| Crystal | Case | Method | Remark | Result |
|---|---|---|---|---|
| α-cristobalite SiO2(101) slab bearing 4.9 single silanols (≡Si-OH) per square nanometer of surface | band of the bend of OH bonded to Si (the lower in wavenumber of 2 such; one mode per cell) at the reacting site after the step O-HfCl3* + tBuOH → O-HfCl2(OtBu)* + HCl (earlier: HfCl4 binds at O-H and loses Cl as HCl), computational cell 1.6 nm² in area | r2SCAN+rVV10 | not checked against measurements; the product may have lower forms | infrared intensity (per cell, field normal to the surface) 92 km/mol |
| H-terminated Si(110) (apart from the reaction site) | band of the Si-H stretch of SiH bonded to Ge and two Si (one mode per cell) at the reacting site after the step Br* + H* → HBr(g) (at two bonded surface atoms (Ge-Br and Ge-H)), computational cell 1.3 nm² in area | PBEsol | not checked against measurements; the product may have lower forms; rough, from few k-points | infrared intensity (per cell, summed over both in-plane directions) 77 km/mol |
| β-Si3N4(0001) with 6.0 NH2 and 6.0 NH per nm² | band of the C-O stretch of CO bonded to Ru (the higher in wavenumber of 2 such; one mode per cell) at the reacting site after the step Ru(dmbd)(CO)3 → Ru(dmbd)(CO)2* + CO (dmbd = 2,3-dimethylbutadiene), 1.5 nm² cell | PBEsol | not checked against measurements; the product may have lower forms | infrared intensity (per cell, field normal to the surface) 0.8 km/mol |